{"formula": "Al3Ni", "sg": "Pnma", "case": "interstitial Cl", "xc": "r2SCAN meta-GGA", "remark": "not checked against measurements; a host atom left its site as it relaxed", "formation energy relative to the most stable Cl site in the extreme Al-rich limit, where a native defect has zero formation energy [eV]": 1.46, "formation energy relative to the most stable Cl site in the extreme Ni-rich limit, where a native defect has zero formation energy [eV]": 1.44, "relative formation energy of Cl (most stable site = 0) at chemical potentials midway between the two limits [eV]": 1.11}
{"formula": "dissociative electron ionisation of an isolated SnCl3(OSiH3) molecule giving neutral SnCl2(OSiH3), Cl⁺ and 2 outgoing electrons", "xc": "ωB97M-V//ωB97X-D3(BJ)", "remark": "not checked against measurements", "0 K thermochemical threshold energy [eV]": 16.59}
{"formula": "clean (-111) surface of monoclinic HfO2", "case": "one impact of a neutral 5 eV Cl atom, incident along the normal, aimed at a point 0.1 Å from the highest Hf atom, on a line that passes 1.69 Å from O at the top and 0.10 Å from Hf 0.9 Å below the top, slab at 0 K, depths below the host's highest atom, negative above it", "xc": "r²SCAN molecular dynamics", "remark": "one trajectory, not a mean", "depth coordinate of the projectile at time 1.3 fs [angstrom]": -3.53, "depth coordinate of the projectile at time 13.2 fs [angstrom]": -2.90, "depth coordinate of the projectile at time 24.9 fs [angstrom]": -2.27, "depth coordinate of the projectile at time 36.2 fs [angstrom]": -1.64, "depth coordinate of the projectile at time 51 fs [angstrom]": -0.97, "depth coordinate of the projectile at time 53.2 fs [angstrom]": -0.94}
{"formula": "pre-reaction complex of the gas-phase protolysis ScCl3 + (CH3)3CNH2 → Sc((CH3)3CNH)Cl2 + HCl", "case": "spin singlet", "xc": "PW6B95-D3(BJ)//ωB97X-D3(BJ)", "remark": "not checked against measurements", "H_rel (298 K, separated reactants as zero) [kJ mol⁻¹]": -170.3}
{"formula": "adsorbed SiH4 on amorphous InGaZnO4 at an OH coverage of 6.9 groups per nm²", "case": "molecular adsorption, coverage 0.86 nm⁻²", "xc": "HSE06-D3//r²SCAN+rVV10", "remark": "not checked against measurements; one small patch, and a learned potential made the glass; the surface is metastable, as it has a lower form", "adsorption energy, defined as E(adsorbate/surface) − E(surface) − E(free adsorbate) [eV]": -0.42}
{"formula": "amorphous In-Ga-Zn oxide (In:Ga:Zn = 2:1:2)", "case": "In atom (neighbours O at 2.03, 2.03, 2.15 and 2.24 Å; nearest metal Zn at 3.01 Å; 2.07 Å from the defect) at an O vacancy (charge +1; the missing O was bonded to 1 In, 1 Ga and 1 Zn; nearest metals Ga at 1.7 Å, Zn at 2.0 Å, In at 2.1 Å, In at 3.3 Å and Zn at 3.4 Å)", "xc": "LAK on r²SCAN geometries", "remark": "a learned potential made the glass; the structure isn't a minimum in HSE06; this form is never the stable one in HSE06", "s-orbital spin population in the atom's PAW sphere [electrons]": 0.004, "l = 1 projected spin population in the atom's PAW augmentation sphere [electrons]": 0.019, "on-site d spin population (PAW sphere) [electrons]": 0.011}
{"formula": "nitrogen–rubidium neutral-atom pair in isolation", "case": "lowest-energy electronic solution found, vs. two non-interacting atoms", "xc": "scalar-relativistic PBE0", "remark": "not checked against measurements", "E_int at R = 0.45 Å [eV]": 763.5, "E_int at R = 0.5 Å [eV]": 567.4, "E_int at R = 0.6 Å [eV]": 332.7, "E_int at R = 0.7 Å [eV]": 202.0, "E_int at R = 0.8 Å [eV]": 121.6, "E_int at R = 0.9 Å [eV]": 72.25}
{"formula": "molybdenum disilicide", "sg": "I4/mmm", "case": "randomly located nitrogen interstitial defects (N_i), 5.8 defects per 100 lattice sites", "xc": "DFT (PBEsol)", "typical dNN(N–N) [angstrom]": 3.36, "typical distance d(N–Mo) to the closest Mo atom [angstrom]": 2.05, "typical distance d(N–Si) to the closest Si atom [angstrom]": 1.77, "typical dNN(Mo–Mo) [angstrom]": 3.14, "typical distance d(Mo–Si) to the closest Si atom [angstrom]": 2.54, "typical dNN(Si–Si) [angstrom]": 2.58}
{"formula": "β-silicon nitride", "case": "substitutional B on the Si site, charge 0, spin 1/2, about Cs symmetry, nucleus: Si with 4 N at 1.73 to 1.76 Å, 3.25 Å from the atom with the most spin, mean of 2 alike", "xc": "HSE06 hybrid DFT", "local spin population from Voronoi analysis [electrons]": 0.000, "local p-channel spin population (PAW-sphere projection) [electrons]": -0.001, "integrated d spin density inside the atomic PAW sphere [electrons]": 0.001}
{"formula": "methyl-functionalized amorphous SiO2 (model of SiOCH) with 2.8 Si-CH3/nm² and 1.4 OH/nm²", "case": "reaction O-H* + Ru(cymene)(chd) → O-Ru(chd)(cymene·H)* (Ru(cymene)(chd) = (1,3-cyclohexadiene)(p-cymene)ruthenium) at a full inhibitor layer of acetic acid (bound by AcOH + OH* → C2H3O2* + H2O; 0.7 per nm²), 1.45 nm² slab cell, gas phase at 10 Pa", "xc": "transition-state theory on rev-vdW-DF2//r²SCAN+rVV10", "remark": "not checked against measurements; an unconfirmed saddle; one patch of a glass that a learned potential made; the product can fall back, so it assumes a further step that takes 1 s; the slab may have a lower form; with estimated vibrations", "log10(r_net / s⁻¹) per site at 150 °C, competing reactions neglected": -26.6, "log10(r_net / s⁻¹) per site at 250 °C, competing reactions neglected": -24.7, "log10(r_net / s⁻¹) per site at 350 °C, competing reactions neglected": -23.3}
{"formula": "the gas-phase ion-pair formation e⁻ + TiClI → TiCl⁺ + I⁻ + e⁻", "xc": "PBE0-D3(BJ)//ωB97X-D3(BJ)", "remark": "not checked against measurements", "0 K thermochemical threshold energy [eV]": 7.65}
{"formula": "CH2NH* → CHNH* + H* on Cu(111)", "xc": "rev-vdW-DF2", "r(C···H) of the scissile bond in the transition structure [angstrom]": 1.58, "ν‡ (magnitude of the imaginary frequency, fixed slab) [cm⁻¹]": 1031, "q_Bader(ads) at the TS [e]": -0.37, "ΔZPE‡ (forward) [eV]": -0.20}
{"formula": "GaF3(01-12) + 1 GaF3 unit", "case": "reaction Ga* + 3 F* + Al(CH3)3(g) → GaF2(CH3)(g) + AlF(CH3)2(g) at the added Ga atom (originally bonded to 6 F), periodic surface cell, 2.01 nm² in area", "xc": "ωB97M-V//r²SCAN+rVV10", "remark": "r2SCAN+rVV10 missed its lab check on which materials etch", "overall ΔE per removed atom [eV]": 1.17}
{"formula": "aqueous-phase Si–N bond breaking by HF in silicon nitride modeled by the Si(NH2)(OH)2-N(SiH3)2 cluster", "case": "1 M etchant, 3 more waters treated explicitly, associative channel", "xc": "ωB97M-V/SMD//B3LYP-D4", "remark": "this method missed its lab check", "relative electronic energy of intermediate 3 (adduct, separated reactants as zero) [kJ mol⁻¹]": -55.7, "electronic energy of TS4 (Si–N bond cleavage) relative to the separated reactants [kJ mol⁻¹]": -46.7, "electronic energy of the post-reactive complex measured from the reactants at infinite separation [kJ mol⁻¹]": -139.0}
{"formula": "SiMe3(OMe) adsorbed on Si(100)-(2×1), with one H on each dimer atom", "case": "molecular adsorption, coverage 0.85 nm⁻²", "xc": "RPBE-D3//r²SCAN+rVV10", "remark": "not checked against measurements", "adsorption energy, defined as E(adsorbate/surface) − E(surface) − E(free adsorbate) [eV]": -0.35}
{"formula": "gas-phase dissociative electron attachment e⁻ + CoCp → Co⁻ + Cp", "xc": "CCSD(T)//ωB97X-D3(BJ)", "remark": "not checked against measurements", "0 K thermochemical threshold energy [eV]": 2.42}